Relaxed structures from a DFT study of the reaction Al(CH3)2* → AlCH3* + CH3* (decomposition of an adsorbed fragment; the group's CH3 moves to a surface Ge atom that is three or more bonds from its site, and its Al atom bonds to a surface Ge atom that is bonded to its site) at neighbouring atoms of two dimers in one row (Ge-Al(CH3)2 and Ge-CH3) on otherwise clean Ge(001)-2×1

They can include metastable forms and reference structures, such as a clean host or a free molecule. Learned potentials proposed many of the starting structures, and made any amorphous part.

A slab (AlC3Ge112H41), relaxed in r2SCAN+rVV10 with the first 64 atoms held:
157
Lattice="16.001 0 0 0 16.001 0 0 0 27.5" pbc="T T F"
H 2 0.829 6
H 6 0.829 6
H 10.001 0.829 6
H 14.001 0.829 6
H 2 3.171 6
H 6 3.171 6
H 10.001 3.171 6
H 14.001 3.171 6
H 2 4.829 6
H 6 4.829 6
H 10.001 4.829 6
H 14.001 4.829 6
H 2 7.171 6
H 6 7.171 6
H 10.001 7.171 6
H 14.001 7.171 6
H 2 8.83 6
H 6 8.83 6
H 10.001 8.83 6
H 14.001 8.83 6
H 2 11.172 6
H 6 11.172 6
H 10.001 11.172 6
H 14.001 11.172 6
H 2 12.83 6
H 6 12.83 6
H 10.001 12.83 6
H 14.001 12.83 6
H 2 15.172 6
H 6 15.172 6
H 10.001 15.172 6
H 14.001 15.172 6
Ge 2 2 7
Ge 6 2 7
Ge 10.001 2 7
Ge 14.001 2 7
Ge 2 6 7
Ge 6 6 7
Ge 10.001 6 7
Ge 14.001 6 7
Ge 2 10.001 7
Ge 6 10.001 7
Ge 10.001 10.001 7
Ge 14.001 10.001 7
Ge 2 14.001 7
Ge 6 14.001 7
Ge 10.001 14.001 7
Ge 14.001 14.001 7
Ge 0 2 8.414
Ge 4 2 8.414
Ge 8.001 2 8.414
Ge 12.001 2 8.414
Ge 0 6 8.414
Ge 4 6 8.414
Ge 8.001 6 8.414
Ge 12.001 6 8.414
Ge 0 10.001 8.414
Ge 4 10.001 8.414
Ge 8.001 10.001 8.414
Ge 12.001 10.001 8.414
Ge 0 14.001 8.414
Ge 4 14.001 8.414
Ge 8.001 14.001 8.414
Ge 12.001 14.001 8.414
Ge 7.942 0 9.829
Ge 12.008 0.003 9.828
Ge 15.933 0 9.826
Ge 4.057 3.998 9.819
Ge 7.983 4.002 9.821
Ge 12.064 4 9.821
Ge 15.986 4 9.823
Ge 4.012 8 9.822
Ge 7.944 8.001 9.82
Ge 12.023 7.998 9.818
Ge 15.938 8.001 9.822
Ge 4.065 12.003 9.822
Ge 7.993 11.999 9.831
Ge 12.063 12.001 9.824
Ge 15.987 12.003 9.825
Ge 4.016 15.999 9.829
Ge 1.966 -0.001 11.145
Ge 2.029 4 11.144
Ge 10.029 3.992 11.138
Ge 1.967 8.003 11.142
Ge 9.983 8.016 11.132
Ge 2.033 12.008 11.141
Ge 10.043 12.017 11.156
Ge 9.97 15.987 11.16
Ge 6.022 3.986 11.319
Ge 14.03 3.993 11.329
Ge 5.973 8.01 11.318
Ge 13.972 8.006 11.331
Ge 6.027 12.013 11.328
Ge 14.03 12.008 11.328
Ge 5.974 15.985 11.336
Ge 13.964 15.995 11.334
Ge 1.996 2.001 12.533
Ge 10.003 2.005 12.537
Ge 1.994 6.002 12.531
Ge 10.005 6.008 12.499
Ge 1.993 10.007 12.525
Ge 9.989 9.997 12.519
Ge 1.997 14.003 12.541
Ge 9.966 14.005 12.56
Ge 5.992 1.991 12.788
Ge 13.994 1.996 12.796
Ge 5.963 5.997 12.756
Ge 14.009 5.997 12.781
Ge 5.994 10.006 12.777
Ge 13.994 10.009 12.791
Ge 6.029 13.996 12.818
Ge 13.973 13.999 12.803
Ge 8.074 1.828 14.129
Ge 0.084 1.866 14.13
Ge 3.907 2.122 14.127
Ge 11.905 2.108 14.137
Ge 11.911 5.844 14.102
Ge 3.901 5.871 14.125
Ge 8.065 6.025 14.052
Ge 0.087 6.129 14.132
Ge 0.085 9.875 14.124
Ge 8.103 10.043 14.057
Ge 3.906 10.135 14.11
Ge 11.903 10.2 14.124
Ge 11.885 13.844 14.146
Ge 3.922 13.866 14.127
Ge 0.073 14.13 14.127
Ge 8.119 14.034 14.155
Ge 8.994 3.938 14.925
Ge 0.984 3.996 14.916
Ge 3.018 8.008 14.917
Ge 11.16 8.021 14.89
Ge 0.982 12.005 14.918
Ge 3.012 15.989 14.917
Ge 10.987 15.975 14.909
Ge 8.713 8.022 15.347
Ge 8.787 11.998 15.381
Ge 3.379 3.998 15.74
Ge 11.386 3.993 15.742
Ge 0.62 8.005 15.745
Ge 3.376 11.996 15.736
Ge 0.62 15.996 15.742
Ge 8.61 15.957 15.718
Ge 11.339 12.006 15.788
H 5.425 9.021 16.775
H 6.81 11.74 17.013
H 5.306 7.294 17.087
C 7.884 11.881 17.142
C 5.721 8.232 17.475
Al 7.667 8.102 17.581
H 8.302 11.046 17.712
H 8.058 12.796 17.71
H 5.247 8.436 18.438
H 9.595 7.399 19.119
C 8.714 8.036 19.217
H 9.08 9.035 19.478
H 8.126 7.681 20.066

A slab (AlC3Ge112H41), relaxed in r2SCAN+rVV10 with the first 64 atoms held:
157
Lattice="16.001 0 0 0 16.001 0 0 0 27.5" pbc="T T F"
H 2 0.829 6
H 6 0.829 6
H 10.001 0.829 6
H 14.001 0.829 6
H 2 3.171 6
H 6 3.171 6
H 10.001 3.171 6
H 14.001 3.171 6
H 2 4.829 6
H 6 4.829 6
H 10.001 4.829 6
H 14.001 4.829 6
H 2 7.171 6
H 6 7.171 6
H 10.001 7.171 6
H 14.001 7.171 6
H 2 8.83 6
H 6 8.83 6
H 10.001 8.83 6
H 14.001 8.83 6
H 2 11.172 6
H 6 11.172 6
H 10.001 11.172 6
H 14.001 11.172 6
H 2 12.83 6
H 6 12.83 6
H 10.001 12.83 6
H 14.001 12.83 6
H 2 15.172 6
H 6 15.172 6
H 10.001 15.172 6
H 14.001 15.172 6
Ge 2 2 7
Ge 6 2 7
Ge 10.001 2 7
Ge 14.001 2 7
Ge 2 6 7
Ge 6 6 7
Ge 10.001 6 7
Ge 14.001 6 7
Ge 2 10.001 7
Ge 6 10.001 7
Ge 10.001 10.001 7
Ge 14.001 10.001 7
Ge 2 14.001 7
Ge 6 14.001 7
Ge 10.001 14.001 7
Ge 14.001 14.001 7
Ge 0 2 8.414
Ge 4 2 8.414
Ge 8.001 2 8.414
Ge 12.001 2 8.414
Ge 0 6 8.414
Ge 4 6 8.414
Ge 8.001 6 8.414
Ge 12.001 6 8.414
Ge 0 10.001 8.414
Ge 4 10.001 8.414
Ge 8.001 10.001 8.414
Ge 12.001 10.001 8.414
Ge 0 14.001 8.414
Ge 4 14.001 8.414
Ge 8.001 14.001 8.414
Ge 12.001 14.001 8.414
Ge 4.059 0.002 9.824
Ge 7.99 0.007 9.834
Ge 12.046 0.004 9.839
Ge 15.976 -0.001 9.832
Ge 4.017 3.997 9.819
Ge 7.941 3.998 9.815
Ge 12.035 3.989 9.806
Ge 15.953 3.997 9.815
Ge 4.053 8.005 9.816
Ge 7.971 8.002 9.814
Ge 12.056 8.01 9.814
Ge 15.986 8.005 9.823
Ge 4.024 11.999 9.834
Ge 7.962 11.991 9.84
Ge 12.015 11.997 9.835
Ge 15.937 12.004 9.823
Ge 2.027 -0.001 11.145
Ge 1.977 4.001 11.144
Ge 9.992 3.97 11.104
Ge 2.028 8.006 11.144
Ge 10.018 8.035 11.117
Ge 1.967 12.006 11.143
Ge 9.989 11.981 11.191
Ge 10.019 15.988 11.188
Ge 6.028 0.002 11.33
Ge 5.972 3.999 11.321
Ge 13.988 3.984 11.309
Ge 6.012 8.015 11.317
Ge 14.019 8.027 11.317
Ge 5.989 11.992 11.343
Ge 13.977 12.021 11.334
Ge 14.015 15.979 11.346
Ge 10.002 5.997 12.398
Ge 1.996 2.002 12.531
Ge 2.007 6.003 12.528
Ge 1.989 10.006 12.534
Ge 1.993 14.003 12.541
Ge 9.971 2.026 12.572
Ge 9.943 9.956 12.599
Ge 10.04 13.987 12.563
Ge 14.058 6.003 12.727
Ge 5.981 2.006 12.796
Ge 14.012 1.995 12.786
Ge 5.985 6.006 12.752
Ge 6.003 9.995 12.818
Ge 13.984 10.015 12.791
Ge 6 14.003 12.788
Ge 13.941 13.999 12.842
Ge 8.137 6.004 13.934
Ge 11.949 6.029 13.997
Ge 11.929 1.84 14.141
Ge 3.9 1.876 14.134
Ge 0.092 2.127 14.131
Ge 0.1 5.875 14.124
Ge 3.918 6.142 14.123
Ge 3.902 9.878 14.126
Ge 0.07 10.146 14.126
Ge 0.065 13.869 14.126
Ge 8.094 13.91 14.109
Ge 3.914 14.133 14.132
Ge 8.047 2.103 14.182
Ge 8.073 9.979 14.198
Ge 11.913 10.233 14.154
Ge 11.85 13.955 14.197
Ge 3.017 4.014 14.917
Ge 11.027 3.969 14.892
Ge 0.974 8.017 14.905
Ge 11.013 8.095 14.888
Ge 3.007 12.007 14.919
Ge 0.981 15.989 14.916
Ge 9.044 15.996 14.954
Ge 8.632 4.136 15.511
Ge 8.606 7.894 15.483
Ge 8.85 11.974 15.452
Ge 3.372 0.002 15.746
Ge 0.62 4.005 15.743
Ge 3.362 8.009 15.737
Ge 0.615 12.009 15.744
Ge 11.417 15.947 15.704
Ge 11.398 12.054 15.795
H 5.662 5.862 16.736
H 6.849 12.088 17.055
C 7.928 12.031 17.197
Al 8.169 6.046 17.307
C 6.245 5.947 17.657
H 8.17 11.127 17.756
H 8.267 12.899 17.762
H 10.594 6.05 18.182
H 5.882 6.832 18.189
H 6.016 5.071 18.273
C 9.601 6.04 18.639
H 9.542 5.152 19.277
H 9.531 6.919 19.287

A slab (AlC3Ge112H44, net moment 1 μB), relaxed in r2SCAN+rVV10 with the first 64 atoms held:
160
Lattice="16.001 0 0 0 16.001 0 0 0 27.5" pbc="T T F"
H 2 0.829 6
H 6 0.829 6
H 10.001 0.829 6
H 14.001 0.829 6
H 2 3.171 6
H 6 3.171 6
H 10.001 3.171 6
H 14.001 3.171 6
H 2 4.829 6
H 6 4.829 6
H 10.001 4.829 6
H 14.001 4.829 6
H 2 7.171 6
H 6 7.171 6
H 10.001 7.171 6
H 14.001 7.171 6
H 2 8.83 6
H 6 8.83 6
H 10.001 8.83 6
H 14.001 8.83 6
H 2 11.172 6
H 6 11.172 6
H 10.001 11.172 6
H 14.001 11.172 6
H 2 12.83 6
H 6 12.83 6
H 10.001 12.83 6
H 14.001 12.83 6
H 2 15.172 6
H 6 15.172 6
H 10.001 15.172 6
H 14.001 15.172 6
Ge 2 2 7
Ge 6 2 7
Ge 10.001 2 7
Ge 14.001 2 7
Ge 2 6 7
Ge 6 6 7
Ge 10.001 6 7
Ge 14.001 6 7
Ge 2 10.001 7
Ge 6 10.001 7
Ge 10.001 10.001 7
Ge 14.001 10.001 7
Ge 2 14.001 7
Ge 6 14.001 7
Ge 10.001 14.001 7
Ge 14.001 14.001 7
Ge 0 2 8.414
Ge 4 2 8.414
Ge 8.001 2 8.414
Ge 12.001 2 8.414
Ge 0 6 8.414
Ge 4 6 8.414
Ge 8.001 6 8.414
Ge 12.001 6 8.414
Ge 0 10.001 8.414
Ge 4 10.001 8.414
Ge 8.001 10.001 8.414
Ge 12.001 10.001 8.414
Ge 0 14.001 8.414
Ge 4 14.001 8.414
Ge 8.001 14.001 8.414
Ge 12.001 14.001 8.414
Ge 4.056 0.002 9.822
Ge 7.984 0.001 9.819
Ge 12.049 0.002 9.831
Ge 15.977 0 9.829
Ge 4.018 3.999 9.825
Ge 7.955 4.001 9.822
Ge 12.032 3.994 9.816
Ge 15.944 3.998 9.821
Ge 4.052 8.003 9.817
Ge 7.98 7.998 9.819
Ge 12.049 8.001 9.825
Ge 15.979 8.003 9.824
Ge 4.02 11.999 9.832
Ge 7.955 12 9.826
Ge 12.013 12 9.826
Ge 15.937 12.002 9.823
Ge 2.027 0.003 11.145
Ge 1.973 4 11.144
Ge 9.991 3.975 11.136
Ge 2.025 8.007 11.14
Ge 10.009 8.009 11.149
Ge 1.968 12.003 11.144
Ge 9.978 11.984 11.16
Ge 10.009 15.992 11.155
Ge 6.028 0.004 11.318
Ge 5.985 4.006 11.32
Ge 13.984 3.992 11.329
Ge 6.018 8.011 11.314
Ge 14.02 8.007 11.326
Ge 5.991 11.994 11.334
Ge 13.972 12.009 11.33
Ge 14.019 15.998 11.339
Ge 2.003 2.002 12.538
Ge 10.044 1.989 12.536
Ge 2.007 6.006 12.523
Ge 10.1 5.975 12.475
Ge 1.993 10.004 12.536
Ge 9.988 9.987 12.539
Ge 2 14.004 12.535
Ge 10.038 13.995 12.522
Ge 5.991 2.007 12.78
Ge 13.995 1.995 12.801
Ge 5.996 6.007 12.771
Ge 14.025 6.003 12.774
Ge 6.008 9.995 12.802
Ge 13.99 10.006 12.785
Ge 5.994 14.008 12.778
Ge 13.981 14.003 12.809
Ge 8.163 6.118 13.954
Ge 3.916 1.88 14.134
Ge 11.9 1.906 14.127
Ge 0.087 2.135 14.129
Ge 8.086 2.103 14.113
Ge 0.1 5.877 14.121
Ge 11.935 6.01 14.084
Ge 3.913 6.149 14.118
Ge 3.912 9.878 14.124
Ge 8.114 9.976 14.118
Ge 11.881 10 14.079
Ge 0.074 10.139 14.128
Ge 0.082 13.878 14.126
Ge 8.104 13.973 14.078
Ge 3.915 14.139 14.131
Ge 11.879 14.088 14.134
Ge 0.986 0.005 14.917
Ge 3.024 4.016 14.915
Ge 0.982 8.013 14.909
Ge 3.014 12.008 14.911
Ge 9.094 0.035 14.951
Ge 11.314 3.98 15.292
Ge 8.811 4.115 15.323
Ge 11.215 7.999 15.326
Ge 11.273 12.023 15.317
Ge 8.774 11.991 15.374
Ge 8.701 7.997 15.488
Ge 3.381 0.007 15.746
Ge 11.467 0.003 15.721
Ge 0.632 4.008 15.74
Ge 3.373 8.012 15.738
Ge 0.625 12.009 15.738
H 5.593 5.589 16.458
H 11.81 4.005 16.749
H 11.822 7.995 16.742
H 11.783 11.988 16.771
Al 8.045 6.098 17.065
C 8.075 12.029 17.211
H 6.986 12.074 17.189
C 6.142 5.774 17.384
H 8.387 11.123 17.731
H 8.465 12.9 17.736
H 5.66 6.617 17.886
H 6.024 4.89 18.019
H 10.475 5.954 17.98
C 9.471 5.886 18.399
H 9.383 4.926 18.914
H 9.37 6.684 19.143

A slab (AlC3Ge112H41), relaxed in r2SCAN+rVV10 with the first 64 atoms held:
157
Lattice="16.001 0 0 0 16.001 0 0 0 27.5" pbc="T T F"
H 2 0.829 6
H 6 0.829 6
H 10.001 0.829 6
H 14.001 0.829 6
H 2 3.171 6
H 6 3.171 6
H 10.001 3.171 6
H 14.001 3.171 6
H 2 4.829 6
H 6 4.829 6
H 10.001 4.829 6
H 14.001 4.829 6
H 2 7.171 6
H 6 7.171 6
H 10.001 7.171 6
H 14.001 7.171 6
H 2 8.83 6
H 6 8.83 6
H 10.001 8.83 6
H 14.001 8.83 6
H 2 11.172 6
H 6 11.172 6
H 10.001 11.172 6
H 14.001 11.172 6
H 2 12.83 6
H 6 12.83 6
H 10.001 12.83 6
H 14.001 12.83 6
H 2 15.172 6
H 6 15.172 6
H 10.001 15.172 6
H 14.001 15.172 6
Ge 2 2 7
Ge 6 2 7
Ge 10.001 2 7
Ge 14.001 2 7
Ge 2 6 7
Ge 6 6 7
Ge 10.001 6 7
Ge 14.001 6 7
Ge 2 10.001 7
Ge 6 10.001 7
Ge 10.001 10.001 7
Ge 14.001 10.001 7
Ge 2 14.001 7
Ge 6 14.001 7
Ge 10.001 14.001 7
Ge 14.001 14.001 7
Ge 0 2 8.414
Ge 4 2 8.414
Ge 8.001 2 8.414
Ge 12.001 2 8.414
Ge 0 6 8.414
Ge 4 6 8.414
Ge 8.001 6 8.414
Ge 12.001 6 8.414
Ge 0 10.001 8.414
Ge 4 10.001 8.414
Ge 8.001 10.001 8.414
Ge 12.001 10.001 8.414
Ge 0 14.001 8.414
Ge 4 14.001 8.414
Ge 8.001 14.001 8.414
Ge 12.001 14.001 8.414
Ge 4.057 0.003 9.822
Ge 7.983 0.004 9.825
Ge 12.046 0.003 9.835
Ge 15.98 0 9.827
Ge 4.016 3.996 9.821
Ge 7.942 3.998 9.819
Ge 12.027 3.989 9.812
Ge 15.947 3.998 9.818
Ge 4.06 8.004 9.816
Ge 7.985 8.002 9.821
Ge 12.06 8.01 9.814
Ge 15.99 8.003 9.823
Ge 4.021 11.998 9.833
Ge 7.954 11.998 9.834
Ge 12.004 11.997 9.835
Ge 15.934 12.002 9.824
Ge 2.027 0.001 11.145
Ge 1.973 4.001 11.144
Ge 9.987 3.982 11.119
Ge 2.033 8.004 11.142
Ge 10.035 8.026 11.132
Ge 1.967 12.002 11.143
Ge 9.972 11.969 11.187
Ge 10.011 15.998 11.172
Ge 6.024 0.007 11.326
Ge 5.973 4.003 11.321
Ge 13.981 3.991 11.316
Ge 6.018 8.005 11.317
Ge 14.027 8.011 11.316
Ge 5.987 11.985 11.341
Ge 13.967 12.006 11.332
Ge 14.019 15.995 11.335
Ge 10.026 5.998 12.435
Ge 1.995 2.002 12.534
Ge 2.011 6.003 12.529
Ge 1.992 10.003 12.535
Ge 1.995 14.002 12.534
Ge 10.019 13.989 12.54
Ge 9.976 2.016 12.562
Ge 9.952 9.966 12.59
Ge 5.982 2.008 12.795
Ge 14.004 2 12.789
Ge 6.005 6.002 12.764
Ge 14.037 6.001 12.753
Ge 6.008 9.983 12.815
Ge 13.994 10 12.789
Ge 5.982 14.005 12.776
Ge 13.98 14.002 12.809
Ge 8.156 6.023 13.953
Ge 11.936 6.081 14.039
Ge 3.902 1.879 14.134
Ge 11.913 1.865 14.133
Ge 0.086 2.134 14.133
Ge 0.099 5.875 14.121
Ge 3.926 6.141 14.119
Ge 3.908 9.87 14.125
Ge 11.897 10.002 14.105
Ge 0.077 10.135 14.128
Ge 0.079 13.873 14.126
Ge 8.076 13.946 14.092
Ge 3.907 14.134 14.131
Ge 11.883 14.091 14.137
Ge 8.05 2.128 14.176
Ge 8.08 9.902 14.187
Ge 0.982 0 14.916
Ge 3.02 4.017 14.918
Ge 11.045 4.002 14.897
Ge 0.983 8.009 14.91
Ge 3.01 12 14.911
Ge 9.033 0.023 14.96
Ge 11.155 8.004 15.35
Ge 11.274 12.026 15.336
Ge 8.759 11.956 15.383
Ge 8.651 4.141 15.527
Ge 8.624 7.871 15.534
Ge 3.373 0.004 15.745
Ge 0.624 4.009 15.744
Ge 3.373 8.003 15.74
Ge 0.62 12.005 15.74
Ge 11.42 15.988 15.735
H 5.587 5.696 16.67
C 8.057 12.036 17.218
H 6.968 12.088 17.192
Al 8.053 6.065 17.325
C 6.128 5.839 17.609
H 8.451 12.914 17.729
H 8.361 11.137 17.756
H 5.685 6.704 18.109
H 5.942 4.959 18.233
H 10.436 6.105 18.307
C 9.427 6.021 18.717
H 9.376 5.09 19.289
H 9.293 6.85 19.42

A slab (AlC3Ge112H43), relaxed in r2SCAN+rVV10 with the first 64 atoms held:
159
Lattice="16.001 0 0 0 16.001 0 0 0 27.5" pbc="T T F"
H 2 0.829 6
H 6 0.829 6
H 10.001 0.829 6
H 14.001 0.829 6
H 2 3.171 6
H 6 3.171 6
H 10.001 3.171 6
H 14.001 3.171 6
H 2 4.829 6
H 6 4.829 6
H 10.001 4.829 6
H 14.001 4.829 6
H 2 7.171 6
H 6 7.171 6
H 10.001 7.171 6
H 14.001 7.171 6
H 2 8.83 6
H 6 8.83 6
H 10.001 8.83 6
H 14.001 8.83 6
H 2 11.172 6
H 6 11.172 6
H 10.001 11.172 6
H 14.001 11.172 6
H 2 12.83 6
H 6 12.83 6
H 10.001 12.83 6
H 14.001 12.83 6
H 2 15.172 6
H 6 15.172 6
H 10.001 15.172 6
H 14.001 15.172 6
Ge 2 2 7
Ge 6 2 7
Ge 10.001 2 7
Ge 14.001 2 7
Ge 2 6 7
Ge 6 6 7
Ge 10.001 6 7
Ge 14.001 6 7
Ge 2 10.001 7
Ge 6 10.001 7
Ge 10.001 10.001 7
Ge 14.001 10.001 7
Ge 2 14.001 7
Ge 6 14.001 7
Ge 10.001 14.001 7
Ge 14.001 14.001 7
Ge 0 2 8.414
Ge 4 2 8.414
Ge 8.001 2 8.414
Ge 12.001 2 8.414
Ge 0 6 8.414
Ge 4 6 8.414
Ge 8.001 6 8.414
Ge 12.001 6 8.414
Ge 0 10.001 8.414
Ge 4 10.001 8.414
Ge 8.001 10.001 8.414
Ge 12.001 10.001 8.414
Ge 0 14.001 8.414
Ge 4 14.001 8.414
Ge 8.001 14.001 8.414
Ge 12.001 14.001 8.414
Ge 4.07 0.008 9.831
Ge 7.988 0.003 9.826
Ge 12.05 0.003 9.834
Ge 15.983 0.001 9.832
Ge 4.015 3.997 9.824
Ge 7.931 3.991 9.809
Ge 12.017 3.992 9.813
Ge 15.947 3.995 9.816
Ge 4.057 8.001 9.822
Ge 7.97 8.01 9.808
Ge 12.042 8.004 9.822
Ge 15.991 8.008 9.819
Ge 4.02 12.002 9.826
Ge 7.971 11.996 9.838
Ge 12.023 12 9.825
Ge 15.934 11.996 9.834
Ge 2.035 0 11.147
Ge 1.97 4.001 11.144
Ge 9.965 3.972 11.107
Ge 2.03 8.002 11.146
Ge 9.996 8.012 11.126
Ge 1.972 12.002 11.147
Ge 10.009 11.98 11.179
Ge 10.015 15.994 11.167
Ge 6.046 0.029 11.346
Ge 5.973 4.004 11.323
Ge 13.981 3.987 11.308
Ge 6.022 8.001 11.32
Ge 14.027 8.018 11.303
Ge 5.989 12.008 11.322
Ge 14.019 15.992 11.344
Ge 13.962 11.992 11.356
Ge 9.926 5.982 12.411
Ge 2.017 2.002 12.535
Ge 10.018 2.004 12.545
Ge 1.996 6 12.536
Ge 2.003 10.003 12.538
Ge 2.008 14.002 12.539
Ge 10.043 13.996 12.533
Ge 10.022 9.969 12.558
Ge 14.027 6.009 12.716
Ge 6.044 2.038 12.832
Ge 14.011 2.003 12.801
Ge 6.008 5.997 12.777
Ge 6 10.008 12.774
Ge 13.989 9.972 12.831
Ge 6.004 14.014 12.78
Ge 13.989 13.996 12.818
Ge 11.855 6.074 13.841
Ge 8.12 5.916 14.044
Ge 3.93 1.882 14.138
Ge 11.891 1.866 14.111
Ge 0.101 2.126 14.129
Ge 0.073 5.875 14.123
Ge 3.921 6.134 14.119
Ge 3.923 9.874 14.129
Ge 8.111 10.032 14.061
Ge 0.092 10.128 14.137
Ge 0.092 13.869 14.132
Ge 8.111 13.995 14.085
Ge 3.924 14.135 14.134
Ge 11.89 14.078 14.141
Ge 8.162 2.214 14.2
Ge 11.877 9.94 14.188
Ge 3.02 4.012 14.92
Ge 0.99 7.997 14.917
Ge 3.025 12.003 14.919
Ge 0.997 15.997 14.921
Ge 9.076 0.075 14.951
Ge 11.3 4.068 15.126
Ge 8.71 7.966 15.218
Ge 8.767 12.005 15.373
Ge 11.268 12.021 15.358
Ge 11.225 7.836 15.457
Ge 3.389 0.007 15.746
Ge 0.626 4.004 15.733
Ge 3.384 7.997 15.737
Ge 0.635 12.002 15.745
Ge 11.448 15.991 15.733
Ge 8.675 4.178 15.767
H 13.422 3.968 16.434
H 8.136 7.933 16.657
H 11.75 12.031 16.822
C 12.475 4.284 16.879
Al 10.771 5.86 16.924
H 6.945 12.047 17.155
C 8.033 12.007 17.197
H 12.761 5.236 17.364
H 12.183 3.575 17.652
H 8.341 11.097 17.711
H 8.407 12.874 17.742
C 10.247 5.78 18.793
H 9.304 6.309 18.942
H 10.11 4.749 19.124
H 11.005 6.255 19.423

A slab (AlC3Ge112H41), relaxed in r2SCAN+rVV10 with the first 64 atoms held:
157
Lattice="16.001 0 0 0 16.001 0 0 0 27.5" pbc="T T F"
H 2 0.829 6
H 6 0.829 6
H 10.001 0.829 6
H 14.001 0.829 6
H 2 3.171 6
H 6 3.171 6
H 10.001 3.171 6
H 14.001 3.171 6
H 2 4.829 6
H 6 4.829 6
H 10.001 4.829 6
H 14.001 4.829 6
H 2 7.171 6
H 6 7.171 6
H 10.001 7.171 6
H 14.001 7.171 6
H 2 8.83 6
H 6 8.83 6
H 10.001 8.83 6
H 14.001 8.83 6
H 2 11.172 6
H 6 11.172 6
H 10.001 11.172 6
H 14.001 11.172 6
H 2 12.83 6
H 6 12.83 6
H 10.001 12.83 6
H 14.001 12.83 6
H 2 15.172 6
H 6 15.172 6
H 10.001 15.172 6
H 14.001 15.172 6
Ge 2 2 7
Ge 6 2 7
Ge 10.001 2 7
Ge 14.001 2 7
Ge 2 6 7
Ge 6 6 7
Ge 10.001 6 7
Ge 14.001 6 7
Ge 2 10.001 7
Ge 6 10.001 7
Ge 10.001 10.001 7
Ge 14.001 10.001 7
Ge 2 14.001 7
Ge 6 14.001 7
Ge 10.001 14.001 7
Ge 14.001 14.001 7
Ge 0 2 8.414
Ge 4 2 8.414
Ge 8.001 2 8.414
Ge 12.001 2 8.414
Ge 0 6 8.414
Ge 4 6 8.414
Ge 8.001 6 8.414
Ge 12.001 6 8.414
Ge 0 10.001 8.414
Ge 4 10.001 8.414
Ge 8.001 10.001 8.414
Ge 12.001 10.001 8.414
Ge 0 14.001 8.414
Ge 4 14.001 8.414
Ge 8.001 14.001 8.414
Ge 12.001 14.001 8.414
Ge 4.059 0.004 9.826
Ge 7.985 0.001 9.824
Ge 12.039 0.004 9.838
Ge 15.974 0.001 9.83
Ge 4.014 3.995 9.82
Ge 7.952 3.999 9.818
Ge 12.03 3.989 9.81
Ge 15.945 3.997 9.818
Ge 4.054 8.005 9.814
Ge 7.983 8.004 9.818
Ge 12.055 8.01 9.816
Ge 15.984 8.003 9.821
Ge 4.024 11.998 9.835
Ge 7.957 11.998 9.834
Ge 12.006 11.996 9.833
Ge 15.935 12.002 9.823
Ge 2.026 0 11.144
Ge 1.972 3.998 11.142
Ge 9.993 3.968 11.122
Ge 2.028 8.004 11.14
Ge 10.025 8.024 11.134
Ge 1.967 12.004 11.141
Ge 10.002 0.004 11.177
Ge 9.976 11.973 11.188
Ge 6.032 0.01 11.33
Ge 14.013 0.003 11.34
Ge 5.977 3.994 11.31
Ge 13.983 3.985 11.319
Ge 6.017 8.011 11.308
Ge 14.023 8.008 11.317
Ge 5.993 11.992 11.345
Ge 13.968 12.01 11.331
Ge 10.092 5.996 12.419
Ge 1.995 1.999 12.535
Ge 2.01 6.002 12.525
Ge 1.989 10.003 12.53
Ge 1.998 14.001 12.535
Ge 10.026 13.99 12.539
Ge 10.009 2.007 12.563
Ge 9.955 9.968 12.587
Ge 6 6.001 12.738
Ge 5.997 2.015 12.803
Ge 13.976 2 12.806
Ge 14.027 5.999 12.752
Ge 6.003 9.984 12.814
Ge 13.993 10.002 12.783
Ge 5.993 14.01 12.786
Ge 13.98 14.007 12.806
Ge 8.179 5.995 13.879
Ge 11.927 5.989 14.03
Ge 3.907 1.881 14.132
Ge 11.875 1.933 14.137
Ge 0.076 2.136 14.127
Ge 0.094 5.874 14.113
Ge 3.928 6.144 14.113
Ge 3.901 9.883 14.12
Ge 11.898 10 14.104
Ge 0.074 10.141 14.123
Ge 0.079 13.879 14.123
Ge 8.094 13.959 14.097
Ge 3.912 14.141 14.134
Ge 11.888 14.093 14.141
Ge 8.082 2.116 14.176
Ge 8.08 9.942 14.186
Ge 0.979 0.007 14.915
Ge 3.02 4.018 14.911
Ge 0.972 8.01 14.9
Ge 3.006 12.012 14.914
Ge 9.082 0.023 14.974
Ge 11.318 4.011 15.319
Ge 11.266 7.96 15.332
Ge 11.294 12.025 15.346
Ge 8.82 4.121 15.448
Ge 8.748 7.885 15.445
Ge 8.778 11.977 15.396
Ge 3.372 0.011 15.745
Ge 11.46 0.01 15.712
Ge 0.628 4.01 15.734
Ge 3.361 8.015 15.724
Ge 0.615 12.01 15.737
Al 7.723 5.977 16.675
H 5.194 5.983 16.954
C 12.042 4.089 17.147
H 13.132 4.064 17.103
H 6.98 12.101 17.201
C 8.068 12.05 17.229
H 11.722 5.013 17.628
C 6.035 5.858 17.641
H 11.686 3.234 17.721
H 8.46 12.929 17.741
H 8.373 11.153 17.768
H 5.936 4.883 18.124
H 5.946 6.637 18.401
